Task: estimate the GGA-PBE result for Co-site Fe (site 1 of 2) in Co$_{4}$RuSi$_{10}$ (C2/m, #12) (substituted fraction x = 1/8).
Answer: lattice constant a 6.747 Å, lattice constant b 18.84 Å, lattice constant c 3.801 Å, mean distance from the doped site to its 8 nearest neighbours 2.345 Å and change in volume per atom 0.092 %

Task: estimate the HSE06@PBE result for PtAsF (P3m1).
Answer: calculated smallest direct gap 2.108 eV

Task: estimate the r2SCAN+D3(BJ)-ATM result for a neutral Y interstitial in YAlO3 (R32) (40-atom cell).
Answer: net spin moment of the cell 1 μB and largest spin moment on one atom 0.132 μB

Task: estimate the GGA-PBEsol result for the (110) face of W$_{6}$Nb (C2/m, #12) (4.4 Å thick film).
Answer: work function 4.31 eV